{"compound": "La2NiZnO6", "space_group": "R-3", "system": "uniaxial ε_[0001] = +3%, ε⊥ = 0", "method": "PBEsol", "strain-induced change in total energy [meV/atom]": 8.231, "longitudinal stress in uniaxial tension (+) or compression (−) [GPa]": 7.801}